* amorphous In-Ga-Zn oxide (In:Ga:Zn = 2:1:1), O atom (neighbours Ga at 1.87 Å (which has 3 O), Zn at 2.02 Å (4 O), In at 2.22 Å (5 O), In at 2.31 Å (6 O); 2.91 Å from the defect) at interstitial H (charge -1; as H on metal; nearest metals Ga at 1.5 Å, In at 2.3 Å, In at 2.9 Å, In at 3.1 Å and In at 3.3 Å): r2SCAN ΔSCF (remark: not checked against measurements; a learned potential made the glass; usually not the lowest form at this charge; includes a lasting rearrangement of the glass; without the cell's charged background, about 0.2 eV higher per unit of positive charge) XPS chemical shift ΔE_b of the O 1s level relative to its mean in the defect-free film 0.53 eV
* non-crystalline InGaZnO4 formed by cooling at 3 kelvin per picosecond, O atom (of a hydroxyl; neighbours Ga at 1.92 Å (which has 5 O), In at 2.18 Å (5 O); H at 0.971 Å; 0.97 Å from the defect) at interstitial H (charge -1; as a hydroxyl; nearest metals Ga at 2.4 Å, In at 2.7 Å, Ga at 2.7 Å, In at 2.9 Å and Ga at 3.2 Å): LAK ΔSCF on r2SCAN geometries (remark: a learned potential made the glass; it may ionize in a larger cell; metals trap two of the electrons, and in HSE06 such forms are almost never as stable as charge +1; without the cell's charged background, about 0.2 eV higher per unit of positive charge) XPS chemical shift ΔE_b of the O 1s level relative to its mean in the defect-free film 1.38 eV
* clean TiN(100) surface, O atom (in C8H10O2Ru; bonded to C, and to Ti of the surface; O-C 1.19 Å, O-surface Ti 2.24 Å) of the adsorbed product of the step Ru(dmbd)(CO)3 → Ru(dmbd)(CO)2* + CO* (dmbd = 2,3-dimethylbutadiene), coverage 0.86 × 10¹⁴ cm⁻²: PBEsol ΔSCF on r2SCAN+rVV10 geometries (remark: not checked against measurements; the product may have lower forms) ΔBE(O 1s) vs. O bonded to C in Ru(dmbd)(CO)3(g) (adsorbate-free surface work function added) -3.35 eV
* amorphous Si3N4 with 4.3 F and 4.3 NH per nm², O atom (in OH; bonded to H, and to Si of the surface; accepting an H bond from N) of reacted H2O (split into OH (on Si) and H (on N)), coverage 0.86 per nm²: r2SCAN ΔSCF on r2SCAN+rVV10 geometries (remark: not checked against measurements; one small patch, and a learned potential made the glass; the surface is metastable, as it has a lower form; other products may be lower) O 1s CLS relative to O coordinated to 2 H in an isolated H2O molecule -1.26 eV, initial-state contribution to the oxygen 1s chemical shift from oxygen with 2 bonded hydrogen neighbours in H2O vapour 1.02 eV, final-state component ΔE_final of the O 1s shift from O bonded to 2 H in H2O gas -2.28 eV